Simulation summary

| compound | space group | method | highest polar LO phonon frequency [cm-1] |
|---|---|---|---|
| ordered ZnTe0.5Se0.5 | No. 115 | r²SCAN and r²SCAN+rVV10 | 229 |
| Y2V2O7 | Fd-3m | PBEsol+U | 684 |
| CNGS (Ca3Ga3NbSi2O14) | - | DFT-r2SCAN | 1037 |
| MgTi2O5 | No. 36 | DFT-r2SCAN | 888 |
| CsEuAsS3 | P21/c | r²SCAN+rVV10 and HSE06 | 383 |
| Li2CoGeS4 | Pc | r²SCAN and HSE06 | 445 |
| Zn2WO4 | No. 15 | r²SCAN+U | 878 |
| PdGeSeS2 | C2/m | r²SCAN and r²SCAN+rVV10 | 416 |
| Er2HfS5 | No. 62 | DFT-r2SCAN | 374 |
| BaAg2Te2 | No. 62 | r²SCAN and r²SCAN+rVV10 | 143 |
| pyrochlore Dy2V2O7 | - | r²SCAN+U and HSE06 | 733 |
| TeSe2 | R-3m | r²SCAN and r²SCAN+rVV10 | 226 |
| irarsite (IrAsS) | No. 198 | DFT-r2SCAN | 393 |
| C40 CrSi2 | P6222 | DFT-r2SCAN | 512 |
| BaP8 | No. 2 | DFT-r2SCAN | 473 |
| NaS2 | No. 122 | DFT-r2SCAN | 470 |
| Ba2YGaTe5 | No. 36 | r²SCAN and r²SCAN+rVV10 | 233 |
| CaZrN2 | No. 166 | DFT-r2SCAN | 613 |
| Gd2O2Se | P-3m1 | r²SCAN and HSE06 | 551 |
| La2Pt2O7 | Fd-3m | DFT-r2SCAN | 614 |
| CuMoO3F2 | No. 11 | r²SCAN and HSE06 | 1020 |
| YSiTe3 | No. 162 | r²SCAN and r²SCAN+rVV10 | 361 |
| FeZrF6 | No. 2 | r²SCAN+U and HSE06 | 644 |
| InB4O7 | Pmn21 | r²SCAN and HSE06 | 1320 |
| GeTe | Pnma | r²SCAN and r²SCAN+rVV10 | 185 |
| Sr3Co2O5Cl2 | No. 44 | r²SCAN+U and HSE06 | 731 |
| Ba2AgCuTe2F2 | No. 115 | DFT-r2SCAN | 319 |
| LiNd2HO3 | No. 71 | DFT-r2SCAN | 1468 |
| BiScSe3 | No. 11 | r²SCAN and r²SCAN+rVV10 | 295 |
| Y2SiO4Se | Pbcm | DFT-r2SCAN | 999 |
| PbFe3(P2O7)2 | No. 14 | r²SCAN+U and HSE06 | 1218 |
| BaSr2TiO5 | No. 71 | DFT-r2SCAN | 667 |